Simulation summary

Ga₂BiAs (gallium bismuth arsenide) (#115) / r2SCAN+rVV10 / Fermi-level density of states g(EF) in the presence of SOC: 0.02 per eV per atom
V-Au-Al compound VAu₈Al₂ (#8) / r2SCAN meta-GGA / Fermi-level density of states g(EF) in the presence of SOC: 0.35 per eV per atom
Sr5Sn2 (Ibam) / r2SCAN meta-GGA / Fermi-level density of states g(EF) in the presence of SOC: 0.12 per eV per atom
YRhPt (Imma) / r2SCAN meta-GGA / Fermi-level density of states g(EF) in the presence of SOC: 0.75 per eV per atom / atomization energy per atom with SOC: 5.81 eV/atom
Y6AlTe3Se2 (C2/m) / r2SCAN+rVV10 / Fermi-level density of states g(EF) in the presence of SOC: 0.45 per eV per atom
Ag-Au-Al compound Ag₅Au₂Al (#55) / r2SCAN meta-GGA / Fermi-level density of states g(EF) in the presence of SOC: 0.25 per eV per atom
Cu₂GeTe₂S (#44) / r2SCAN meta-GGA / Fermi-level density of states g(EF) in the presence of SOC: 0.19 per eV per atom
TiW₃N₄ (titanium tungsten nitride) (#221) / r2SCAN meta-GGA / Fermi-level density of states g(EF) in the presence of SOC: 0.56 per eV per atom / atomization energy per atom with SOC: 6.12 eV/atom
Er₅Ir₄Si₁₀ (erbium iridium silicide) (#127) / r2SCAN meta-GGA / Fermi-level density of states g(EF) in the presence of SOC: 0.36 per eV per atom
CaAgAuSi2 (I-4m2) / r2SCAN meta-GGA / Fermi-level density of states g(EF) in the presence of SOC: 0.26 per eV per atom
Cd-Sn-Bi compound CdSnBi₂ (#225) / r2SCAN+rVV10 / Fermi-level density of states g(EF) in the presence of SOC: 0.58 per eV per atom
Ta-V-Mn compound TaVMn (#74) / r2SCAN meta-GGA / Fermi-level density of states g(EF) in the presence of SOC: 0.52 per eV per atom / atomization energy per atom with SOC: 5.30 eV/atom
BaAuZnGe2 (I-4m2) / r2SCAN meta-GGA / Fermi-level density of states g(EF) in the presence of SOC: 0.29 per eV per atom
Ca₂Pd₂Pt₂P₃ (calcium palladium platinum phosphide) (#119) / r2SCAN meta-GGA / Fermi-level density of states g(EF) in the presence of SOC: 0.35 per eV per atom
Mg3IrIn3 (P63/mmc) / r2SCAN meta-GGA / Fermi-level density of states g(EF) in the presence of SOC: 0.38 per eV per atom
K₂LiEuI₆ (potassium lithium europium iodide) (#225) / r2SCAN+rVV10 / Fermi-level density of states g(EF) in the presence of SOC: 0.67 per eV per atom
Hf-Fe-Al compound HfFeAl₅ (#123) / r2SCAN meta-GGA / Fermi-level density of states g(EF) in the presence of SOC: 0.42 per eV per atom / atomization energy per atom with SOC: 4.42 eV/atom
SrRuIrGe₂ (strontium ruthenium iridium germanide) (#119) / r2SCAN meta-GGA / Fermi-level density of states g(EF) in the presence of SOC: 0.44 per eV per atom
Cu-Au-Sn compound Cu₂Au₂Sn (#127) / r2SCAN meta-GGA / Fermi-level density of states g(EF) in the presence of SOC: 0.25 per eV per atom
KMnTe2 (I-4m2) / r2SCAN+rVV10 / Fermi-level density of states g(EF) in the presence of SOC: 0.38 per eV per atom
W₂MoNiB₃ (tungsten molybdenum nickel boride) (#63) / r2SCAN meta-GGA / Fermi-level density of states g(EF) in the presence of SOC: 0.30 per eV per atom
Y₃Pd₁₂Sb (yttrium palladium antimonide) (#123) / r2SCAN meta-GGA / Fermi-level density of states g(EF) in the presence of SOC: 0.27 per eV per atom
Na2AgNpS4 (P2/m) / r2SCAN meta-GGA / Fermi-level density of states g(EF) in the presence of SOC: 0.20 per eV per atom
Hf₂PdSi₂ (hafnium palladium silicide) (#71) / r2SCAN meta-GGA / Fermi-level density of states g(EF) in the presence of SOC: 0.47 per eV per atom